Calculated properties

| Compound | Symmetry | Case | Theory | Remark | Result |
|---|---|---|---|---|---|
| RhPtAl2 | Fm-3m, no. 225 | - | mBEEF | - | mean density of states in a window of roughly ±0.2 eV centred on EF 0.619 states/eV per atom; ⟨vF⟩ 4.962 10⁵ m/s; energy per atom referenced to the I4/mmm structure 31.68 meV/atom |
| LiCu3SSe | P3m1, no. 156 | - | DFT (PBEsol) | - | hole effective mass (harmonic mean over directions) 0.591 m_0 |
| Zr2NbVN4 | Pmm2, no. 25 | - | PBEsol+DMFT | - | largest persistent d-electron local moment in the paramagnet 0.700 μ_B; maximum instantaneous local moment of a d shell 1.838 μ_B; QP mass enhancement 1.471 |
| Sn2PbSiO8 | C2/m, no. 12 | - | DFT (PBEsol) | doubtful: the gap is so narrow that the bands may be inverted | electron effective mass m* 0.17 m_0 |
| MgHg3S2Te2 | Pm | +0.8% biaxial strain in the (001) plane | HSE06 hybrid DFT | - | computed smallest direct gap 0.464 eV |
| CuInBr4 | I-4 | - | HSE06 hybrid DFT | - | computed band gap 2.68 eV |
| ordered W0.5Mo0.5O3 | R3m, no. 160 | -1% uniaxial strain along [0001] | PET-MAD-S 1.6 (machine-learned potential) | without LO-TO splitting | top zone-centre optical mode 1035 1/cm |
| AuGeSb | P3m1, no. 156 | on the lattice of AuGeAs | HSE06 hybrid DFT | without LO-TO splitting | top zone-centre optical mode 187 1/cm |